Relaxed structures from a DFT study of these cases:
- tricarbonyl(trimethylenemethane)ruthenium adsorbed on a full inhibitor layer of 3-hexyne (bound by hexyne + H* → C6H11*; 2.8 per nm²) on wurtzite CoO(0001) with 5.7 bridging OH per nm² (a model of cobalt's native oxide)
- the reaction Ru(tmm)(CO)3 → C7H5O3Ru* + H* (by C-H scission, and then H2O leaves to the gas; Ru(tmm)(CO)3 = tricarbonyl(trimethylenemethane)ruthenium) at a full inhibitor layer of 3-hexyne (bound by hexyne + H* → C6H11*; 2.8 per nm²) on wurtzite CoO(0001) with 5.7 bridging OH per nm² (a model of cobalt's native oxide)
- the reaction O-H* + Ru(tmm)(CO)3 → O-Ru(CO)3(tmm·H)* (Ru(tmm)(CO)3 = tricarbonyl(trimethylenemethane)ruthenium) at a full inhibitor layer of 3-hexyne (bound by hexyne + H* → C6H11*; 2.8 per nm²) on wurtzite CoO(0001) with 5.7 bridging OH per nm² (a model of cobalt's native oxide)
- the reaction Ru(tmm)(CO)3 → Ru(tmm)(CO)2* + CO (Ru(tmm)(CO)3 = tricarbonyl(trimethylenemethane)ruthenium) at a full inhibitor layer of 3-hexyne (bound by hexyne + H* → C6H11*; 2.8 per nm²) on wurtzite CoO(0001) with 5.7 bridging OH per nm² (a model of cobalt's native oxide)
- tricarbonyl(trimethylenemethane)ruthenium adsorbed on a full inhibitor layer of 3-hexyne (bound by hexyne + H* → C6H11*; 2.8 per nm²), less one molecule per cell, on wurtzite CoO(0001) with 5.7 bridging OH per nm² (a model of cobalt's native oxide)
- the reaction O-H* + Ru(tmm)(CO)3 → O-Ru(CO)3(tmm·H)* (Ru(tmm)(CO)3 = tricarbonyl(trimethylenemethane)ruthenium) at a full inhibitor layer of 3-hexyne (bound by hexyne + H* → C6H11*; 2.8 per nm²), less one molecule per cell, on wurtzite CoO(0001) with 5.7 bridging OH per nm² (a model of cobalt's native oxide)
- the reaction Ru(tmm)(CO)3 → Ru(tmm)(CO)2* + CO (Ru(tmm)(CO)3 = tricarbonyl(trimethylenemethane)ruthenium) at a full inhibitor layer of 3-hexyne (bound by hexyne + H* → C6H11*; 2.8 per nm²), less one molecule per cell, on wurtzite CoO(0001) with 5.7 bridging OH per nm² (a model of cobalt's native oxide)
- the reaction Ru(tmm)(CO)3 → C7H5O3Ru* + H* (by C-H scission, and then H2O leaves to the gas; Ru(tmm)(CO)3 = tricarbonyl(trimethylenemethane)ruthenium) at a full inhibitor layer of 3-hexyne (bound by hexyne + H* → C6H11*; 2.8 per nm²), less one molecule per cell, on wurtzite CoO(0001) with 5.7 bridging OH per nm² (a model of cobalt's native oxide)

They can include metastable forms and reference structures, such as a clean host or a free molecule. Learned potentials proposed many of the starting structures, and made any amorphous part.

A slab (C31Co48H62O59Ru), relaxed in r2SCAN+rVV10 with the first 40 atoms held:
201
Lattice="12.7368 0 0 -6.3684 11.0304 0 0 0 30" pbc="T T F"
H 1.754 0.906 6
H 8.122 0.905 6.001
H 0.161 3.662 6
H 6.529 3.664 6.001
H -1.429 6.42 6.001
H 4.937 6.42 6
H -3.023 9.176 6.001
H 3.343 9.177 6.001
O 1.616 0.841 6.953
O 7.983 0.842 6.953
O 4.662 0.851 7.036
O 11.029 0.853 7.035
O 0.023 3.599 6.952
O 3.07 3.609 7.035
O 6.391 3.6 6.953
O 9.437 3.61 7.036
O -1.568 6.356 6.953
O 1.477 6.366 7.035
O 4.799 6.357 6.953
O 7.845 6.368 7.035
O -3.161 9.113 6.953
O -0.115 9.124 7.035
O 3.206 9.114 6.953
O 6.253 9.125 7.036
Co -0.131 1.685 7.573
Co 6.237 1.686 7.574
Co -1.722 4.443 7.574
Co 4.645 4.444 7.575
Co -3.314 7.199 7.574
Co 3.053 7.201 7.575
Co -4.906 9.958 7.574
Co 1.461 9.959 7.574
Co 3.227 1.888 7.74
Co 9.595 1.89 7.74
Co 1.635 4.645 7.739
Co 8.002 4.647 7.74
Co 0.044 7.403 7.741
Co 6.411 7.405 7.74
Co -1.549 10.16 7.74
Co 4.818 10.162 7.739
O 6.33 1.814 9.536
O -0.097 1.896 9.517
O -1.676 4.641 9.521
O 4.776 4.561 9.505
O 3.16 7.329 9.535
O -3.212 7.368 9.524
O 1.555 10.042 9.517
O -4.852 10.162 9.49
O 3.227 1.801 9.683
O 9.511 1.869 9.692
O 1.619 4.585 9.698
O 7.935 4.653 9.702
O 0.023 7.308 9.713
O 6.373 7.411 9.694
O -1.534 10.115 9.691
O 4.755 10.172 9.706
Co 1.519 0.976 10.104
Co 4.764 6.398 10.138
Co -3.237 9.245 10.065
Co 7.908 0.852 10.153
Co 6.34 3.643 10.213
Co -0.082 3.737 10.152
Co 3.149 9.169 10.198
Co 3.229 3.65 10.314
Co 9.526 3.721 10.344
Co -1.647 6.452 10.254
Co 4.8 0.91 10.422
Co 11.11 0.992 10.382
Co 1.628 6.423 10.392
Co 7.967 6.506 10.372
Co 0.02 9.157 10.39
Co 6.363 9.265 10.352
O 1.449 1.007 12.004
O 4.873 6.206 12.044
O -3.336 9.317 11.96
O 7.975 0.635 12.06
O -0.112 3.811 12.088
O 3.214 9.083 12.134
O 6.417 3.547 12.151
O -1.669 6.433 12.203
O 3.291 3.603 12.262
O 9.494 3.715 12.316
O 6.359 9.302 12.326
O 4.807 0.894 12.412
O 11.063 1.061 12.382
O 1.707 6.373 12.405
O 7.945 6.558 12.367
O -0.005 9.086 12.356
Co 6.521 1.709 12.847
Co -0.009 1.985 12.777
Co 1.609 4.453 12.792
Co 3.422 7.271 12.831
Co -3.165 7.574 12.79
Co 4.678 10.173 12.837
Co -4.773 10.289 12.796
Co 9.331 1.837 12.885
Co 4.893 4.496 12.909
Co -1.654 4.635 12.92
Co 7.862 4.658 12.852
Co 0.008 7.209 12.945
Co 6.255 7.409 12.851
Co -1.696 10.024 12.895
Co 1.651 9.951 12.935
Co 3.064 1.784 13.007
O 1.398 2.803 14.024
O 2.575 0.242 14.236
O 4.839 7.592 14.198
O -2.31 8.69 14.169
O 7.901 1.966 14.252
H 2.652 5.377 14.591
H 2.415 8.542 14.62
H 7.834 2.812 14.72
H 5.496 3.172 14.69
H -1.641 8.21 14.681
H 4.81 8.415 14.706
H -0.057 4.249 14.826
O 7.527 4.73 14.799
O -0.523 6.763 14.823
O 4.313 10.351 14.764
H 1.458 2.682 14.977
C 5.221 4.189 15.003
C -1.105 4.48 15.011
C 2.082 9.525 14.988
H 4.817 1.116 15.176
C -1.36 5.838 15.199
H -3.253 6.845 15.207
H -4.792 8.718 15.167
H 6.744 10.031 15.174
H 11.139 2.424 15.312
C 6.368 4.934 15.334
H 0.025 9.041 15.326
C 3.175 10.337 15.368
C 3.018 0.09 15.496
H 9.774 3.501 15.485
C 2.985 5.358 15.638
H 3.469 3.269 15.724
C -1.898 3.401 15.716
H 3.411 6.34 15.837
C -5.286 9.471 15.79
C 4.185 0.616 15.911
C 3.976 4.226 15.874
C -2.619 6.288 15.905
C 0.866 9.449 15.887
H 7.027 6.78 16.104
H 9.495 1.244 16.21
H 2.084 5.239 16.248
H 9.534 5.423 16.205
H 0.56 10.46 16.161
C 6.357 5.977 16.416
C -4.263 10.381 16.446
H 5.364 6.4 16.545
H 6.861 8.952 16.549
C 9.487 0.213 16.571
H 6.598 1.477 16.804
H 1.242 7.544 16.836
H -1.858 8.12 16.8
H 4.254 4.234 16.936
H 11.623 0.213 16.977
H 1.579 0.092 17.062
H 8.561 0.078 17.124
C -2.321 7.182 17.108
C 1.089 8.585 17.129
H -3.644 9.805 17.137
C -1.713 3.394 17.238
C 4.709 0.53 17.315
O 1.683 2.612 17.321
H -0.701 3.095 17.507
H -1.286 10.548 17.53
C 4.323 10.98 17.479
C 5.825 1.538 17.575
H 5.434 2.557 17.554
H 7.842 4.922 17.611
H -3.25 7.42 17.631
H 10.331 2.703 17.72
H -1.889 4.387 17.656
C 6.857 5.376 17.735
H 1.971 8.911 17.686
H -1.65 6.691 17.816
H 0.23 8.616 17.805
H 4.377 9.923 17.754
H 3.898 0.696 18.037
H 6.178 4.606 18.105
C 1.924 3.265 18.232
H 10.614 0.532 18.398
H 6.301 1.377 18.546
H 6.932 6.154 18.498
O 3.743 6.682 18.628
C 3.173 5.775 19.032
Ru 2.288 4.266 19.813
H 4.257 2.202 19.95
C 0.558 5.074 19.949
O -0.476 5.547 20.07
C 4.144 3.165 20.431
H 5.031 3.786 20.464
H 2.017 1.595 20.781
C 1.95 2.574 21.24
C 3.153 3.318 21.45
H 1.116 2.729 21.913
C 2.962 4.657 21.916
H 3.822 5.312 21.987
H 2.151 4.859 22.604

A slab (C31Co48H62O59Ru), relaxed in r2SCAN+rVV10 with the first 40 atoms held:
201
Lattice="12.7368 0 0 -6.3684 11.0304 0 0 0 30" pbc="T T F"
H 1.754 0.906 6
H 8.122 0.905 6.001
H 0.161 3.662 6
H 6.529 3.664 6.001
H -1.429 6.42 6.001
H 4.937 6.42 6
H -3.023 9.176 6.001
H 3.343 9.177 6.001
O 1.616 0.841 6.953
O 7.983 0.842 6.953
O 4.662 0.851 7.036
O 11.029 0.853 7.035
O 0.023 3.599 6.952
O 3.07 3.609 7.035
O 6.391 3.6 6.953
O 9.437 3.61 7.036
O -1.568 6.356 6.953
O 1.477 6.366 7.035
O 4.799 6.357 6.953
O 7.845 6.368 7.035
O -3.161 9.113 6.953
O -0.115 9.124 7.035
O 3.206 9.114 6.953
O 6.253 9.125 7.036
Co -0.131 1.685 7.573
Co 6.237 1.686 7.574
Co -1.722 4.443 7.574
Co 4.645 4.444 7.575
Co -3.314 7.199 7.574
Co 3.053 7.201 7.575
Co -4.906 9.958 7.574
Co 1.461 9.959 7.574
Co 3.227 1.888 7.74
Co 9.595 1.89 7.74
Co 1.635 4.645 7.739
Co 8.002 4.647 7.74
Co 0.044 7.403 7.741
Co 6.411 7.405 7.74
Co -1.549 10.16 7.74
Co 4.818 10.162 7.739
O 6.337 1.818 9.535
O -0.099 1.887 9.515
O -1.67 4.642 9.521
O 4.791 4.57 9.501
O 3.16 7.331 9.538
O -3.214 7.36 9.522
O 1.545 10.039 9.524
O -4.851 10.151 9.491
O 3.237 1.801 9.68
O 9.517 1.868 9.693
O 1.617 4.593 9.696
O 7.938 4.65 9.702
O 0.024 7.324 9.717
O 6.37 7.407 9.696
O -1.539 10.117 9.691
O 4.746 10.167 9.707
Co 1.527 0.973 10.078
Co -0.078 3.73 10.141
Co -3.23 9.236 10.071
Co 7.911 0.851 10.151
Co 6.344 3.643 10.222
Co 4.761 6.4 10.15
Co -1.644 6.457 10.249
Co 3.138 9.168 10.211
Co 3.239 3.659 10.285
Co 9.529 3.722 10.339
Co 6.355 9.259 10.346
Co 4.81 0.908 10.427
Co 11.109 0.984 10.386
Co 1.624 6.431 10.393
Co 7.965 6.502 10.373
Co 0.007 9.169 10.419
O 1.474 1.008 11.981
O -3.344 9.285 11.96
O 7.996 0.645 12.06
O -0.096 3.78 12.078
O 4.857 6.195 12.058
O 3.3 3.62 12.228
O 6.415 3.553 12.161
O -1.658 6.44 12.196
O 3.193 9.079 12.152
O 9.501 3.721 12.312
O 6.332 9.288 12.323
O 4.842 0.906 12.409
O 11.076 1.048 12.39
O 1.692 6.374 12.409
O 7.931 6.552 12.366
O -0.052 9.12 12.388
Co -4.799 10.277 12.725
Co 0.012 1.962 12.768
Co 1.619 4.449 12.764
Co 3.406 7.263 12.843
Co -3.175 7.552 12.806
Co 6.546 1.718 12.855
Co 9.352 1.843 12.885
Co 4.891 4.488 12.936
Co -1.636 4.637 12.884
Co 7.866 4.655 12.86
Co 0.001 7.24 12.949
Co 6.238 7.395 12.857
Co 1.628 9.962 12.934
Co 4.66 10.163 12.862
Co 3.094 1.803 12.96
Co -1.771 10.056 13.004
O 1.471 2.75 14.013
O 2.778 0.111 14.084
O 4.82 7.58 14.209
O -2.343 8.627 14.209
O 7.934 1.979 14.257
H 2.381 8.587 14.65
H 7.871 2.821 14.732
H 5.503 3.123 14.718
H 0.078 4.372 14.676
H 2.588 5.254 14.677
H -1.66 8.146 14.703
H 4.791 8.404 14.716
O 7.513 4.745 14.803
O -0.509 6.812 14.846
O 4.332 10.334 14.799
C -0.977 4.507 14.915
H 1.489 2.739 14.975
C 5.216 4.139 15.029
H -5.178 9.009 14.985
C 2.069 9.583 15.003
H -1.332 2.406 15.114
C -1.28 5.835 15.218
C 6.352 4.914 15.344
H 0.003 9.127 15.337
C 2.869 0.11 15.437
H 4.891 0.558 15.371
H -3.226 6.715 15.373
C 3.178 10.374 15.378
H 0.784 0.389 15.647
C -1.594 3.336 15.64
H 10.049 3.39 15.609
C 2.968 5.267 15.709
H 3.499 3.188 15.824
C 3.99 4.16 15.934
H 3.387 6.262 15.861
C 0.843 9.545 15.893
C 4.046 0.356 16.036
C -2.513 6.189 16.017
C -5.167 9.343 16.029
H 6.941 6.793 16.106
H 0.545 10.566 16.143
C -4.794 10.821 16.124
H 9.713 1.284 16.205
H -3.012 5.277 16.336
H 2.103 5.147 16.367
C 6.325 5.953 16.43
H 6.578 9.162 16.448
C 9.499 0.276 16.56
H 5.317 6.324 16.601
H -4.438 8.727 16.558
H 1.248 7.672 16.892
H -1.849 8.061 16.895
H 8.511 0.296 17.014
H 4.297 4.199 16.986
C -1.103 3.244 17.085
H -0.013 3.212 17.104
H 1.62 0.089 17.173
C -2.188 7.077 17.217
C 1.054 8.714 17.158
H 5.189 11.011 17.187
H 6.155 1.493 17.301
C 4.388 0.246 17.486
H 11.257 2.358 17.597
H 7.916 4.987 17.556
C 4.184 10.877 17.588
H -1.413 4.124 17.655
C 6.903 5.357 17.72
H 1.906 9.081 17.734
H -1.462 10.322 17.655
H -1.406 6.636 17.839
H -3.079 7.212 17.834
H 0.177 8.731 17.809
H 4.071 9.824 17.857
C 5.302 1.371 17.975
H 4.772 2.324 18.002
H 3.485 0.197 18.103
H 6.297 4.521 18.079
O 2.155 2.751 18.155
H 10.458 0.436 18.502
H 6.938 6.114 18.505
H 5.695 1.164 18.974
C 1.747 2.125 19.022
O 6.823 9.492 19.265
C -5.673 10.521 19.702
Ru 1.152 1.147 20.55
C -0.613 1.884 20.599
O 11.074 2.334 20.664
H 3.988 1.09 20.828
C 3.181 0.509 21.256
H -3.048 10.466 21.267
H 2.879 3.129 21.657
C 2.091 2.505 22.061
C 2.348 1.11 22.25
C 1.21 0.335 22.638
H 1.379 2.997 22.71
H -5.063 10.288 22.688
H 0.478 0.78 23.301

A slab (C31Co48H62O59Ru), relaxed in r2SCAN+rVV10 with the first 40 atoms held:
201
Lattice="12.7368 0 0 -6.3684 11.0304 0 0 0 30" pbc="T T F"
H 1.754 0.906 6
H 8.122 0.905 6.001
H 0.161 3.662 6
H 6.529 3.664 6.001
H -1.429 6.42 6.001
H 4.937 6.42 6
H -3.023 9.176 6.001
H 3.343 9.177 6.001
O 1.616 0.841 6.953
O 7.983 0.842 6.953
O 4.662 0.851 7.036
O 11.029 0.853 7.035
O 0.023 3.599 6.952
O 3.07 3.609 7.035
O 6.391 3.6 6.953
O 9.437 3.61 7.036
O -1.568 6.356 6.953
O 1.477 6.366 7.035
O 4.799 6.357 6.953
O 7.845 6.368 7.035
O -3.161 9.113 6.953
O -0.115 9.124 7.035
O 3.206 9.114 6.953
O 6.253 9.125 7.036
Co -0.131 1.685 7.573
Co 6.237 1.686 7.574
Co -1.722 4.443 7.574
Co 4.645 4.444 7.575
Co -3.314 7.199 7.574
Co 3.053 7.201 7.575
Co -4.906 9.958 7.574
Co 1.461 9.959 7.574
Co 3.227 1.888 7.74
Co 9.595 1.89 7.74
Co 1.635 4.645 7.739
Co 8.002 4.647 7.74
Co 0.044 7.403 7.741
Co 6.411 7.405 7.74
Co -1.549 10.16 7.74
Co 4.818 10.162 7.739
O 6.334 1.805 9.537
O -0.093 1.874 9.514
O -1.664 4.637 9.522
O 4.799 4.562 9.499
O -3.211 7.347 9.525
O 3.162 7.322 9.537
O 1.542 10.029 9.526
O -4.842 10.129 9.493
O 3.243 1.789 9.679
O 9.522 1.862 9.693
O 1.621 4.587 9.694
O 7.943 4.641 9.702
O 0.021 7.319 9.719
O 6.373 7.397 9.695
O -1.539 10.111 9.692
O 4.748 10.158 9.707
Co 7.914 0.843 10.144
Co 1.534 0.953 10.065
Co -0.072 3.719 10.133
Co 4.764 6.392 10.149
Co -3.22 9.218 10.086
Co 6.351 3.631 10.217
Co 3.139 9.16 10.206
Co 3.245 3.651 10.273
Co 9.536 3.716 10.34
Co -1.642 6.447 10.261
Co 6.357 9.248 10.346
Co 4.812 0.895 10.44
Co 11.113 0.974 10.385
Co 1.623 6.426 10.391
Co 7.967 6.493 10.377
Co 0.001 9.162 10.427
O 1.475 0.979 11.966
O -3.325 9.27 11.977
O 7.997 0.65 12.054
O -0.088 3.762 12.069
O 4.852 6.191 12.057
O 3.186 9.074 12.146
O 6.425 3.546 12.156
O 3.307 3.603 12.212
O -1.657 6.427 12.212
O 9.515 3.72 12.315
O 6.326 9.277 12.324
O 4.844 0.887 12.426
O 11.078 1.034 12.389
O 1.684 6.366 12.405
O 7.929 6.544 12.37
O -0.068 9.113 12.399
Co 1.629 4.434 12.748
Co -4.799 10.253 12.719
Co 0.019 1.943 12.752
Co 3.398 7.258 12.837
Co -3.177 7.538 12.828
Co 6.546 1.713 12.859
Co 3.091 1.775 12.934
Co 9.359 1.841 12.878
Co 4.895 4.478 12.918
Co -1.615 4.621 12.894
Co 7.874 4.646 12.86
Co 6.235 7.387 12.862
Co 1.617 9.961 12.909
Co 4.653 10.15 12.868
Co -0.001 7.232 12.961
Co -1.78 10.043 13.062
O 1.491 2.723 13.984
O 2.784 0.055 14.093
O 7.943 1.99 14.247
O 4.808 7.581 14.204
O -2.357 8.597 14.252
H 0.171 4.415 14.635
H 2.68 5.319 14.566
H 7.886 2.825 14.735
H 5.503 3.129 14.702
H -1.675 8.103 14.738
H 4.769 8.406 14.711
H 2.312 8.603 14.655
O 7.512 4.762 14.801
O 4.297 10.313 14.805
H 1.524 2.67 14.944
C -0.882 4.494 14.906
O -0.501 6.812 14.868
H -1.198 2.375 15.036
C 5.217 4.144 15.013
C 2.017 9.613 14.984
H -5.042 8.874 15.088
H 0.507 0.245 15.229
C -1.231 5.803 15.241
H -0.068 9.212 15.245
C 6.35 4.916 15.343
C 2.622 0.236 15.428
H -3.216 6.577 15.406
C 3.133 10.389 15.362
C -1.407 3.278 15.629
C 2.976 5.301 15.624
H 4.571 0.906 15.676
H 3.461 3.219 15.746
H 10.239 3.321 15.713
H 3.388 6.288 15.835
C 0.756 9.634 15.822
C 3.969 4.177 15.887
C -5.108 10.881 15.928
C -5.278 9.366 16.038
H 0.466 10.67 16.023
C -2.469 6.103 16.053
C 3.624 0.714 16.186
H 9.77 1.296 16.169
H 2.062 5.171 16.208
H 6.943 6.777 16.153
H 6.432 9.111 16.308
H -2.915 5.169 16.391
C 6.318 5.934 16.45
C 9.452 0.316 16.524
H 5.309 6.304 16.621
H -4.598 8.956 16.787
H 1.061 0.312 16.897
H 8.441 0.421 16.913
H 0.32 3.074 16.931
H 4.243 4.202 16.95
H 1.11 7.799 16.892
H -1.898 8.018 16.899
C -0.772 3.118 17.011
C 0.89 8.845 17.122
C -2.193 7.026 17.238
H 5.065 10.861 17.259
H -1.106 2.211 17.517
H -1.013 3.976 17.644
H 7.886 4.916 17.559
C 4.037 10.861 17.622
C 3.604 0.976 17.659
C 6.878 5.298 17.729
H -0.023 8.873 17.716
H 1.698 9.24 17.742
H -3.094 7.131 17.845
H 3.905 2.015 17.85
H -1.398 6.633 17.878
H 3.795 9.844 17.939
H 5.567 0.144 18.081
H 2.589 0.879 18.055
H 6.253 4.468 18.066
H 3.008 7.295 18.221
H 1.114 5.71 18.288
H -2.127 10.041 18.33
C 4.54 0.054 18.444
H 10.343 0.476 18.499
H 6.926 6.035 18.534
C 3.522 6.669 18.94
C 1.672 5.117 19.002
C 3.085 5.318 19.112
H 4.561 6.908 19.13
H 1.267 4.138 19.228
H 4.54 0.296 19.509
C 3.713 4.608 20.183
H 3.35 3.619 20.438
H 4.757 4.803 20.398
O 0.336 8.567 20.517
C 1.088 7.713 20.637
Ru 2.334 6.269 20.802
C 3.523 7.131 22.031
C 1.337 5.274 22.097
O 4.267 7.632 22.74
O 0.746 4.64 22.843

A slab (C24Co48H56O56), relaxed in r2SCAN+rVV10 with the first 40 atoms held:
184
Lattice="12.7368 0 0 -6.3684 11.0304 0 0 0 27.5" pbc="T T F"
H 1.754 0.906 6
H 8.122 0.905 6.001
H 0.161 3.662 6
H 6.529 3.664 6.001
H -1.429 6.42 6.001
H 4.937 6.42 6
H -3.023 9.176 6.001
H 3.343 9.177 6.001
O 1.616 0.841 6.953
O 7.983 0.842 6.953
O 4.662 0.851 7.036
O 11.029 0.853 7.035
O 0.023 3.599 6.952
O 3.07 3.609 7.035
O 6.391 3.6 6.953
O 9.437 3.61 7.036
O -1.568 6.356 6.953
O 1.477 6.366 7.035
O 4.799 6.357 6.953
O 7.845 6.368 7.035
O -3.161 9.113 6.953
O -0.115 9.124 7.035
O 3.206 9.114 6.953
O 6.253 9.125 7.036
Co -0.131 1.685 7.573
Co 6.237 1.686 7.574
Co -1.722 4.443 7.574
Co 4.645 4.444 7.574
Co -3.314 7.199 7.574
Co 3.053 7.201 7.574
Co -4.906 9.958 7.574
Co 1.461 9.959 7.574
Co 3.227 1.888 7.74
Co 9.595 1.89 7.74
Co 1.635 4.645 7.739
Co 8.002 4.647 7.74
Co 0.044 7.403 7.741
Co 6.411 7.405 7.739
Co -1.549 10.16 7.74
Co 4.818 10.162 7.739
O 6.328 1.819 9.539
O -0.094 1.89 9.513
O -1.678 4.647 9.52
O 4.783 4.568 9.503
O 3.162 7.332 9.535
O -3.217 7.365 9.524
O 1.55 10.047 9.521
O -4.852 10.154 9.489
O 3.234 1.797 9.681
O 9.513 1.875 9.692
O 1.623 4.591 9.696
O 7.929 4.65 9.703
O 0.023 7.317 9.715
O 6.37 7.41 9.696
O -1.537 10.115 9.692
O 4.753 10.172 9.706
Co 1.526 0.97 10.093
Co -0.081 3.736 10.129
Co 4.762 6.4 10.149
Co -3.236 9.242 10.07
Co 7.907 0.859 10.153
Co 6.335 3.644 10.23
Co 3.144 9.172 10.198
Co 3.237 3.651 10.297
Co 9.523 3.727 10.344
Co -1.649 6.459 10.253
Co 4.804 0.907 10.432
Co 11.109 0.993 10.378
Co 1.628 6.43 10.387
Co 7.962 6.503 10.374
Co 0.015 9.165 10.401
Co 6.361 9.263 10.352
O 1.467 0.992 11.992
O -3.34 9.3 11.964
O 7.983 0.657 12.062
O -0.104 3.793 12.061
O 4.862 6.202 12.056
O 3.205 9.085 12.136
O 3.301 3.598 12.24
O 6.398 3.554 12.171
O -1.663 6.449 12.203
O 9.492 3.735 12.319
O 6.351 9.3 12.325
O 4.822 0.882 12.422
O 11.066 1.064 12.377
O 1.702 6.374 12.402
O 7.932 6.553 12.369
O -0.02 9.102 12.371
Co 1.62 4.448 12.748
Co 0.008 1.971 12.753
Co 3.412 7.273 12.837
Co -3.181 7.559 12.807
Co 4.672 10.176 12.833
Co -4.775 10.279 12.793
Co 6.527 1.719 12.863
Co 9.343 1.856 12.885
Co 4.874 4.5 12.943
Co -1.637 4.641 12.889
Co 7.85 4.656 12.871
Co 0.012 7.224 12.946
Co 6.243 7.41 12.855
Co -1.723 10.015 12.934
Co 1.646 9.969 12.925
Co 3.081 1.779 12.995
O 1.436 2.786 13.991
O 2.599 0.226 14.219
O 4.824 7.602 14.202
O -2.364 8.672 14.202
O 7.922 1.998 14.256
H 0.116 4.448 14.649
H 2.39 8.59 14.64
H 7.856 2.836 14.738
H 5.443 3.184 14.746
H 2.555 5.338 14.67
H -1.688 8.192 14.708
H 4.793 8.432 14.7
O 7.479 4.763 14.813
O -0.535 6.858 14.841
O 4.323 10.358 14.764
H 1.467 2.704 14.948
C -0.937 4.544 14.913
C 5.172 4.205 15.05
C 2.072 9.587 14.985
H -1.265 2.432 15.088
H 4.835 1.103 15.169
C -1.273 5.862 15.225
H -4.793 8.751 15.206
H 6.735 10.057 15.169
H -3.252 6.648 15.346
H 0.004 9.137 15.298
C 6.323 4.958 15.357
C 3.175 10.389 15.352
C 3.018 0.112 15.493
C -1.479 3.348 15.658
H 10.166 3.397 15.727
C 2.933 5.37 15.701
H 3.365 6.362 15.835
C -5.3 9.514 15.805
C 4.183 0.638 15.911
H 3.442 3.287 15.857
C 0.837 9.561 15.86
C 3.942 4.256 15.952
C -2.516 6.191 16.018
H 6.936 6.841 16.074
H 0.537 10.585 16.086
H 9.727 1.297 16.186
H -2.973 5.271 16.376
H 2.065 5.274 16.359
C 6.317 6.016 16.426
C 9.503 0.288 16.537
C -4.287 10.443 16.452
H 5.313 6.401 16.596
H 6.842 9.009 16.57
H 6.578 1.543 16.832
H -1.89 8.111 16.823
H 1.219 7.704 16.899
H 1.549 0.175 17.038
H 8.517 0.312 16.993
H 0.227 3.147 16.987
H 4.248 4.315 17.004
C -0.863 3.221 17.052
C 1.024 8.751 17.142
H 5.19 10.963 17.139
C -2.249 7.145 17.179
H -3.684 9.884 17.173
C 4.692 0.577 17.323
H -1.294 10.601 17.548
C 5.794 1.597 17.593
H -1.226 2.341 17.584
H 5.395 2.61 17.566
H 7.902 5.046 17.554
C 4.188 10.875 17.559
H -1.09 4.106 17.652
C 6.903 5.45 17.725
H -3.17 7.314 17.74
H 1.866 9.125 17.728
H 0.135 8.783 17.776
H -1.501 6.739 17.864
H 4.038 9.833 17.851
H 3.874 0.741 18.034
H 6.283 4.649 18.13
H 10.497 0.455 18.461
H 6.976 6.234 18.481
H 6.256 1.44 18.57
